{"formula": "MgAg3ZnGa", "sg": "P21/m", "case": "(100) surface, 7.4 Å film", "xc": "DFT-HSE06", "theoretical band gap [eV]": 0.0}
{"formula": "W-Mo-Ru compound WMoRu6", "sg": "P-3m1, no. 164", "case": "(10-10) face, 9.4 Å film", "xc": "DFT-HSE06", "theoretical band gap [eV]": 0.0}
{"formula": "O2 Rb1 Sb1", "sg": "C2/c, no. 15", "case": "(001) face, 7.0 Å film", "xc": "HSE12s+SOC", "theoretical band gap [eV]": 3.4}
{"formula": "Ag-Au-Pd-Sn compound AgAuPdSn", "sg": "P3m1, no. 156", "case": "(11-20) face, 7.7 Å film", "xc": "DFT-HSE06", "theoretical band gap [eV]": 0.0}
{"formula": "SnPb2Cd2S5", "sg": "Cm", "xc": "LC-ωPBE", "theoretical band gap [eV]": 5.3}
{"formula": "Hf-Au-Cu-In compound HfAuCuIn", "sg": "F-43m, no. 216", "case": "(110) face, 6.9 Å film", "xc": "r2SCAN+SOC", "theoretical band gap [eV]": 0.0}
{"formula": "Cl4 Mo1 O1 Tl1", "sg": "C2, no. 5", "xc": "HSE12s", "theoretical band gap [eV]": 1.9}
{"formula": "barium magnesium silicide (BaMg2Si2)", "sg": "I4/mmm, no. 139", "case": "(100) face, 9.2 Å film", "xc": "DFT-HSE06", "theoretical band gap [eV]": 0.0}
{"formula": "beta-LiSn", "sg": "I41/amd", "xc": "optPBE-vdW", "theoretical band gap [eV]": 0.0, "observed": "LiSn (P2/m): band gap 0 eV (metallic, no gap)"}
{"formula": "Ir-Cu-Ga compound Ir4CuGa3", "sg": "I4/mmm, no. 139", "case": "(100) face, 8.5 Å film", "xc": "DFT-r2SCAN", "theoretical band gap [eV]": 0.0}
{"formula": "hafnium zirconium titanium sulfide (HfZrTiS6)", "sg": "Cm, no. 8", "case": "two-dimensional crystal, 2 layers", "xc": "HSE06+D3", "theoretical band gap [eV]": 1.4}
{"formula": "strontium magnesium zinc germanide (SrMgZn2Ge2)", "sg": "P-3m1, no. 164", "case": "(11-20) face, 6.4 Å film", "xc": "HSE12s", "theoretical band gap [eV]": 0.0}
{"formula": "Cd6 Mg4 S3 Se1 Te6", "sg": "C2, no. 5", "xc": "DFT-PBEsol", "theoretical band gap [eV]": 1.2}
{"formula": "scandium cobalt silicide (Sc2Co2Si)", "sg": "C2/c, no. 15", "case": "(100) face, 12.7 Å film", "xc": "DFT-r2SCAN", "theoretical band gap [eV]": 0.0}
{"formula": "Al4 As2 In1 Sb3", "sg": "Cm, no. 8", "xc": "DFT-PBEsol", "theoretical band gap [eV]": 0.8}
{"formula": "potassium beryllium phosphide (K4BeP2)", "sg": "R-3m, no. 166", "xc": "DFT-r2SCAN", "theoretical band gap [eV]": 1.5}